According to DFT (r2SCAN), an O atom (bonded to 1 In and 3 Zn; 3.99 Å from the defect) at interstitial H (charge -1; as a hydroxyl; nearest metals Zn at 2.4 Å, Ga at 2.4 Å, Ga at 2.8 Å, Ga at 3.4 Å and Ga at 3.6 Å) in amorphous phase of InGaZnO$_{4}$ (270 K/ps quench) (remark: not checked against measurements; a learned potential made the glass; metals trap two of the electrons, and in HSE06 such forms are almost never as stable as charge +1; includes a lasting rearrangement of the glass; without the cell's charged background, about 0.2 eV higher per unit of positive charge; with the core hole its sign may differ) has an initial-state O 1s binding-energy shift (relative to its element's mean in the defect-free film) of 0.05 eV and an initial-state O 1s binding-energy shift (relative to the same atom without the defect) of 0.09 eV.